{"compound": "chlorine-terminated silicon (100) (2×1, one chlorine per dimer atom) compared to amorphous SiO2 with 4.1 OH groups per square nanometer", "system": "initial uptake of PCl3 with no inhibitor, gas-phase precursor at a pressure of 10 Pa", "method": "transition-state theory on HSE06-D3(BJ)//r²SCAN+rVV10 (no better than guessing on published processes)", "remark": "r2SCAN+rVV10 missed its lab check on sticking probabilities; first steps on ideal surfaces, not a film's selectivity; one patch of a glass that a learned potential made; the limits are for a further step that takes 1 s or no time; the slab has a lower form; this approach missed its lab check on selectivity", "decadic logarithm of the rate of uptake on Cl-terminated Si normalised to that on SiO2 (lower bound, 400 °C)": -14.3, "decadic logarithm of the rate of uptake on Cl-terminated Si normalised to that on SiO2 (lower bound, 500 °C)": -14.2, "decadic logarithm of the rate of uptake on Cl-terminated Si normalised to that on SiO2 (lower bound, 600 °C)": -14.1, "high end of the range of log10(rate of uptake on Si with Cl termination / rate on SiO2) at 400 °C": -7.6, "high end of the range of log10(rate of uptake on Si with Cl termination / rate on SiO2) at 500 °C": -6.6, "high end of the range of log10(rate of uptake on Si with Cl termination / rate on SiO2) at 600 °C": -5.8}